MACE-MPA-0 (machine-learned potential) predicts that N3Ti2Zr in R32, #155 (remark: without LO-TO splitting) has a highest zone-center phonon frequency of 619 cm⁻¹.
DFT (PBEsol) predicts that GaAlN2 in Cm (+0.75% uniaxial strain along [100]) has a volume of 11 Å³ per atom.